First-principles data

| Formula | System | Method | Remark | Harmonic wavenumber [cm-1] |
|---|---|---|---|---|
| amorphous SiO2 with 4.1 OH per nm² | band of the antisymmetric C-H stretch of CH2 bonded to two C (mixed with the antisymmetric C-H stretch of CH2 bonded to C and Si; one mode per cell) at the reacting site before the step O-H* + O-Si(nPr)Cl2* → (O)2Si(nPr)Cl* + HCl (earlier: Si(nPr)Cl3 binds at O-H and loses Cl as HCl), 1.5 nm² cell | rev-vdW-DF2 | such values missed their lab check in r2SCAN+rVV10; one small patch, and a learned potential made the glass | 2977 |